First-principles data

Crystal  Space group  Method  Lowest optical-branch frequency at the BZ center (negative for an imaginary mode) [1/cm]  ⟨ε_∞⟩  Isotropic average of the lattice thermal conductivity tensor at 300 K [W/(m K)]  in-plane (⊥ c) lattice thermal conductivity at 300 K [W/(m K)]  c-axis lattice thermal conductivity at 300 K [W/(m K)]  Mean phonon thermal conductivity κ_ph at 300 K, excluding phonon-isotope scattering [W/(m K)]
NaAlS2  R-3m  GGA-PBEsol  142.3  5.328  6.091  7.575  3.123  6.118